Calculated properties

With transition-state theory on optB88-vdW//r2SCAN+rVV10, we obtain for the reaction [C5H14NSi]* + Ru(acac)3 → acac* + [C5H14NSi]Ru(acac)2* (Ru(acac)3 = tris(acetylacetonato)ruthenium) at a full inhibitor layer of (dimethylamino)trimethylsilane (bound by SiMe3(NMe2) → SiC5H14N* + ½ H2; 1.9 per nm²) on bare Ru(0001) surface (surface cell area 1.57 nm², p = 10 Pa) (remark: not checked against measurements; from a constrained structure, not a true saddle; the final products' energy is unknown; with estimated vibrations) a log10 of the net turnover frequency in s⁻¹ at 150 °C, neglecting competing reactions of -36.9, a log10 of the net turnover frequency in s⁻¹ at 250 °C, neglecting competing reactions of -31.2 and a log10 of the net turnover frequency in s⁻¹ at 350 °C, neglecting competing reactions of -27.4.

Calculations on the reaction O-H* + CoCp(CO)2 → O-Co(CO)2* + CpH (CoCp(CO)2 = dicarbonyl(cyclopentadienyl)cobalt) on amorphous HfO₂ with 6.7 OH/nm² (surface cell area 1.19 nm², p = 10 Pa) with transition-state theory on ωB97M-V//r2SCAN+rVV10 (remark: r2SCAN+rVV10 missed its lab check on sticking probabilities; one patch of a glass that a learned potential made; other bonds change too; the saddle may be that of another motion; with estimated vibrations) yield a log10 of the net turnover frequency in s⁻¹ at 150 °C, neglecting competing reactions of -14.7, a log10 of the net turnover frequency in s⁻¹ at 250 °C, neglecting competing reactions of -12.0, a log10 of the net turnover frequency in s⁻¹ at 350 °C, neglecting competing reactions of -10.2 and a log10 of the net turnover frequency in s⁻¹ at 450 °C, neglecting competing reactions of -8.9.

With transition-state theory on r2SCAN+rVV10, we obtain for the reaction Ru(EtCp)2 → C14H17Ru* + H* (by C-H scission, on the surface's metal atoms; Ru(EtCp)2 = bis(ethylcyclopentadienyl)ruthenium) at a full inhibitor layer of 1-octanethiol (bound by OctSH → C8H17S* + ½ H2; 5.6 per nm²), less one molecule per cell, on clean TiN(100) surface (surface cell area 1.78 nm², p = 10 Pa) (remark: not checked against measurements; from a constrained structure, not a true saddle; the final products' energy is unknown; the reference layer relaxed to a lower form; with estimated vibrations) a log10 of the net turnover frequency in s⁻¹ at 150 °C, neglecting competing reactions of -28.9, a log10 of the net turnover frequency in s⁻¹ at 250 °C, neglecting competing reactions of -23.6 and a log10 of the net turnover frequency in s⁻¹ at 350 °C, neglecting competing reactions of -19.9.

Calculations on the reaction Hf(NMe2)4 → C8H23HfN4* + H* (by C-H scission; Hf(NMe2)4 = tetrakis(dimethylamido)hafnium) at a full inhibitor layer of 1-hexene (bound by BuCHCH2 → C6H11* + ½ H2; 3.4 per nm²), less one molecule per cell, on bare W(110) (1.48 nm² cell, gas at 10 Pa) with transition-state theory on optB88-vdW//r2SCAN+rVV10 (remark: not checked against measurements; assumes that the H is carried off; with estimated vibrations) yield a log10 of the net turnover frequency in s⁻¹ at 150 °C, neglecting competing reactions of -4.5, a log10 of the net turnover frequency in s⁻¹ at 250 °C, neglecting competing reactions of -4.9 and a log10 of the net turnover frequency in s⁻¹ at 350 °C, neglecting competing reactions of -5.2.

Calculations on the reaction O-H* + Mo(MeCp)(CO)2(NO) → O-Mo(CO)2(NO)* + MeCpH (Mo(MeCp)(CO)2(NO) = dicarbonyl(methylcyclopentadienyl)(nitrosyl)molybdenum) on amorphous WO₃, OH coverage 4.1 nm⁻² (native WOx model) (surface cell area 1.46 nm², p = 10 Pa) with transition-state theory on HSE06-D3(BJ)//r2SCAN+rVV10 (remark: r2SCAN+rVV10 missed its lab check on sticking probabilities; a lower path may exist; one patch of a glass that a learned potential made) yield a log10 of the net turnover frequency in s⁻¹ at 150 °C, neglecting competing reactions of -0.2, a log10 of the net turnover frequency in s⁻¹ at 250 °C, neglecting competing reactions of -0.4, a log10 of the net turnover frequency in s⁻¹ at 350 °C, neglecting competing reactions of -0.6 and a log10 of the net turnover frequency in s⁻¹ at 450 °C, neglecting competing reactions of -0.7.

With transition-state theory on optB88-vdW//r2SCAN+rVV10, we obtain for the reaction C8H11O2Si* + H2 → C8H12O2Si + H* at a full inhibitor layer of trimethoxy(phenyl)silane (bound by SiPh(OMe)3 + H* → SiC8H11O2* + CH4O; 1.8 per nm²) on amorphous Al2O3 with 7.2 OH per nm² (1.11 nm² cell, gas at 10 Pa) (remark: r2SCAN+rVV10 missed its lab check on layers' densities and losses; a higher saddle may lie on the way; one patch of a glass that a learned potential made; the slab has a lower form) a log10 of the net turnover frequency in s⁻¹ at 150 °C, neglecting competing reactions of -22.2, a log10 of the net turnover frequency in s⁻¹ at 250 °C, neglecting competing reactions of -17.5, a log10 of the net turnover frequency in s⁻¹ at 350 °C, neglecting competing reactions of -14.4 and a log10 of the net turnover frequency in s⁻¹ at 450 °C, neglecting competing reactions of -12.2.

Calculations on the reaction Ru(PhEt)(Et-chd) → Ru(PhEt)* + Et-chd (Ru(PhEt)(Et-chd) = (1-ethyl-1,4-cyclohexadiene)(ethylbenzene)ruthenium) at a full inhibitor layer of (dimethylamino)trimethylsilane (bound by SiMe3(NMe2) + H* → SiC3H9* + C2H7N; 2.8 per nm²) on amorphous SiO₂ with 4.1 OH/nm² (surface cell area 1.45 nm², p = 10 Pa) with transition-state theory on ωB97M-V//r2SCAN+rVV10 (remark: not checked against measurements; a higher saddle may lie on the way; crowded by its periodic images; from a constrained structure, not a true saddle; one patch of a glass that a learned potential made; other bonds change too; the constraint may raise the top; the slab has a lower form; the true top may be higher; with estimated vibrations) yield a log10 of the net turnover frequency in s⁻¹ at 150 °C, neglecting competing reactions of -37.0, a log10 of the net turnover frequency in s⁻¹ at 250 °C, neglecting competing reactions of -30.3 and a log10 of the net turnover frequency in s⁻¹ at 350 °C, neglecting competing reactions of -25.8.

With transition-state theory on r2SCAN+rVV10, we obtain for the reaction [C4H9S]* + HfCl4 → Cl* + [C4H9S]HfCl3 at a full inhibitor layer of butanethiol (bound by BuSH → C4H9S* + ½ H2; 5.9 per nm²), less one molecule per cell, on bare Cu(100) (1.01 nm² cell, gas at 10 Pa) (remark: not checked against measurements; from a constrained structure, not a true saddle; the reference layer relaxed to a lower form; the top may be a constrained point on the way into the layer; with estimated vibrations) a log10 of the net turnover frequency in s⁻¹ at 150 °C, neglecting competing reactions of -3.4, a log10 of the net turnover frequency in s⁻¹ at 250 °C, neglecting competing reactions of -2.6 and a log10 of the net turnover frequency in s⁻¹ at 350 °C, neglecting competing reactions of -2.1.

With transition-state theory on r2SCAN+rVV10, we obtain for the reaction O-H* + Ru(tmm)(CO)3 → O-Ru(CO)3(tmm·H)* (Ru(tmm)(CO)3 = tricarbonyl(trimethylenemethane)ruthenium) at a full inhibitor layer of butylphosphonic acid (bound by BuPO3H2 + OH* → PC4H10O3* + H2O; 3.4 per nm²), less one molecule per cell, on amorphous MoO₃ with an OH density of 4.1 nm⁻², as a model of native Mo oxide (surface cell area 1.46 nm², p = 10 Pa) (remark: not checked against measurements; a structure isn't fully relaxed; from a constrained structure, not a true saddle; one patch of a glass that a learned potential made; the product can fall back, so it assumes a further step that takes 1 s; the reference layer relaxed to a lower form; with estimated vibrations) a log10 of the net turnover frequency in s⁻¹ at 150 °C, neglecting competing reactions of -23.9, a log10 of the net turnover frequency in s⁻¹ at 250 °C, neglecting competing reactions of -21.9 and a log10 of the net turnover frequency in s⁻¹ at 350 °C, neglecting competing reactions of -20.5.

With transition-state theory on ωB97M-V//r2SCAN+rVV10, we obtain for the reaction Si-H* + Hf(NMe2)4 → Si-NMe2* + HfH(NMe2)3 (Hf(NMe2)4 = tetrakis(dimethylamido)hafnium) on β-Si₃N₄(0001) surface terminated with 6.0 Si-H and 6.0 NH groups per nm² (surface cell area 1.50 nm², p = 10 Pa) (remark: r2SCAN+rVV10 missed its lab check on sticking probabilities; with estimated vibrations) a log10 of the net turnover frequency in s⁻¹ at 150 °C, neglecting competing reactions of -11.8, a log10 of the net turnover frequency in s⁻¹ at 250 °C, neglecting competing reactions of -10.9, a log10 of the net turnover frequency in s⁻¹ at 350 °C, neglecting competing reactions of -10.3 and a log10 of the net turnover frequency in s⁻¹ at 450 °C, neglecting competing reactions of -9.8.